DFT results

We ran PBEsol+D3(BJ) on the (110) surface plane of rock-salt caesium chloride (space group #225) (9.8 Å slab) and found that its ionisation energy is 5.40 eV. When CsCl (Pm-3m) is measured, the ionisation energy is 7.71 eV (photoelectric threshold). When scandium replacing zirconium in Zr₂CSn MAX phase (Sc doping level: 6.25%) is calculated with DFT (r2SCAN), the near-Fermi-level density of states (DOS, window half-width ≈ 0.4 eV) is 0.362 states/eV per atom.